- the reaction MoO2I* → MoOI* + O* on Mo(111): harmonic transition-state theory on rev-vdW-DF2 (remark: this method missed its lab check on barriers) log10 of the backward rate constant in s⁻¹ (300 °C, per site at unit coverages) 7.6
- SiH3OC(CH3)(CHC(CH3)(O))* → acac* + SiH3* on Ru(10-11), acac: acetylacetonate: harmonic transition-state theory on RPBE//rev-vdW-DF2 (remark: the path may rise further; it probably has a faster way to split; only an estimate, as no saddle converged) log10 of the backward rate constant in s⁻¹ (300 °C, per site at unit coverages) -6.9, log10 of the reaction probability per collision from the gas (300 °C) -5.2
- reaction SiH4(a) + F(a) → SiH3(a) + HF(a) on Si-terminated (112) tetragonal MoSi2 precovered to 16.9 F per nm², in-plane cell area 1.24 nm²: harmonic transition-state theory on r2SCAN+rVV10//rev-vdW-DF2 (remark: the same calculation in rev-vdW-DF2 missed its lab check on clean surfaces' barriers; the surface itself rearranges; the layer rearranges into a higher form than its reference, and a lower one may exist; the layer has a lower arrangement that the search missed; the layer rearranges into a lower form than its reference; may include a further rebuilding of the surface; the barrier may be too low, as DFT didn't follow the whole path) log10 of the backward rate constant in s⁻¹ (300 °C, per site at unit coverages) -1.4